Within HSE06 on r2SCAN+rVV10 geometries, a free-standing rutile (P42/mnm) TiO₂(101) slab with 3 cation layers (clean surface) (remark: not checked against measurements; these methods wrongly put other TiO2 phases below rutile) is found to have an energy relative to the bulk rutile (P42/mnm) phase of 664.4 meV per cation.